DFT results

1. DyScSb (P4/nmm): r2SCAN+rVV10 average Dy Bader charge 1.14 e, average Sc Bader charge 1.00 e, average Sb Bader charge -2.13 e
2. LiEuO<sub>2</sub> (Pnma): DFT-r2SCAN E<sub>VBM</sub> − E<sub>VBM</sub>(opposite spin) 1.37 eV, energy of the other spin channel's band edge above the conduction band minimum 3.81 eV
3. V<sub>5</sub>RhGe<sub>2</sub> (P-4m2): DFT-r2SCAN ΔE<sub>f</sub> -0.46 eV atom⁻¹
4. Fe2RuBr8 (C2/m): r2SCAN+U+rVV10 separation of the two highest valence bands in the VBM spin channel 0.20 eV
5. orthorhombic K2HgSnTe2Se2 (Fmm2): r2SCAN+rVV10 energy separation between the two highest valence bands 0.20 eV
6. La<sub>2</sub>PdPt<sub>3</sub>P<sub>4</sub> (P-4m2): DFT-r2SCAN CIELAB lightness 71, CIELAB a* 3, b* (CIELAB color) -2, C* (CIELAB color) 3
7. ordered Ba<sub>0.25</sub>Sr<sub>0.75</sub>Zn (P4/mmm): DFT-r2SCAN number of electrons in occupied 5p states per Ba atom 6.0, centre of gravity of the occupied Ba 5p states with respect to the Fermi energy -13.88 eV, number of electrons in occupied 3d states per Zn atom 10, centre of gravity of the occupied Zn 3d states with respect to the Fermi energy -7.19 eV
8. BaAt2·2H2O (C2/c): DFT-r2SCAN energy separation between the two highest valence bands 0.24 eV
9. In<sub>2</sub>HfF<sub>6</sub> (P-3m1): r2SCAN+rVV10 dE_g/dP 416 meV/GPa, calculated band gap volume deformation potential -5.65 eV, calculated volume deformation potential of the minimum direct band gap -1.07 eV, bulk modulus under hydrostatic loading 13.6 GPa
10. rhombohedral Ti2FeIrSb2 (R3m): DFT-r2SCAN D(E<sub>F</sub>) with spin-orbit interaction 0.39 per eV per atom
11. DyRu2P2 (I4/mmm): DFT-r2SCAN average Dy Bader charge 1.66 e, average Ru Bader charge -0.32 e, average P Bader charge -0.51 e
12. C30H24CdN4O8 (P-1): r2SCAN+rVV10 shear modulus G 7.0 GPa, E 18.5 GPa, Poisson's ratio 0.33, theoretical density 1.73 g cm⁻³, bulk modulus under hydrostatic loading 12.6 GPa, A<sub>U</sub> 12
13. Pd2CuP (Pnma): DFT-r2SCAN intensity reflection coefficient at 450 nm 46 %, intensity reflection coefficient at 550 nm 47 %, intensity reflection coefficient at 633 nm 52 %, intensity reflection coefficient at 650 nm 53 %
14. NiPt<sub>12</sub>Cu<sub>6</sub> (R-3): DFT-r2SCAN absolute value of eQV_zz/h at the copper nucleus 4.59 MHz, highest NQR transition frequency for Cu 2.54 MHz
15. La4SiSeS2 (P2/m): r2SCAN+rVV10 number of electrons in occupied 5d states per La atom 2.0, number of electrons in occupied 4f states per La atom 0.2, centre of gravity of the occupied La 4f states with respect to the Fermi energy -2.24 eV, number of electrons in occupied 3p states per Si atom 3.0, centre of gravity of the occupied Si 3p states with respect to the Fermi energy -1.42 eV, number of electrons in occupied 4p states per Se atom 4.5
16. TiPtCu (I4mm): DFT-r2SCAN D(E<sub>F</sub>) with spin-orbit interaction 0.49 per eV per atom, E<sub>coh</sub> with spin-orbit coupling 5.23 eV atom⁻¹